crystal & symmetry & system & method & remark & result \\
\hline
bilayer of a-HfO$_{2}$ on top of a-In$_{3}$GaZn$_{2}$O$_{8}$ & - & O atom (bonded to 1 Ga at 1.90 Å, 1 In at 2.13 Å and 1 Hf at 2.17 Å; 3.6 Å from the defect's centre; 1.9 Å into the amorphous In3GaZn2O8 from the interface) at N on O's site with added H (charge +2; 1.6 Å into the amorphous In3GaZn2O8 from the interface) in a stack & r2SCAN ΔSCF on HSE06 geometries & atoms' shifts narrowly missed their lab check; one small model of the interface; includes a wider rearrangement of the stack; a lower structure may be missing & core-level O 1s binding-energy shift (relative to the same atom without the defect) 0.03 eV \\
gaseous hfac & - & name: the neutral radical of the hexafluoroacetylacetonato ligand & ωB97M-V//ωB97X-D3(BJ) & the ion is at best metastable & change in the cation's energy on relaxing from the neutral's geometry (the cation is rearranged) -1.34 eV \\
hexagonal tungsten monocarbide & P$\bar{6}$m2, no. 187 & - & RPBE & not checked against measurements & product ρλ of resistivity and mean free path (constant mean free path, along a) 25.9 ×10⁻¹⁶ Ω m²; product ρλ of resistivity and mean free path (constant mean free path, along c) 30.1 ×10⁻¹⁶ Ω m²; product ρλ of resistivity and mean free path (constant mean free path, averaged over directions) 27.2 ×10⁻¹⁶ Ω m² \\
Mo & Im-3m & F trapped at a vacancy & RPBE on rescaled r2SCAN geometries & not checked against measurements & log10 of the vacancies per host atom needed to trap half of the F (100 °C) -46.0; log10 of the vacancies per host atom needed to trap half of the F (400 °C) -25.9; log10 of the vacancies per host atom needed to trap half of the F (800 °C) -16.6 \\